According to r²SCAN, rhombohedral SnPbTe2 in #166 has a calculated direct band gap of 0.503 eV.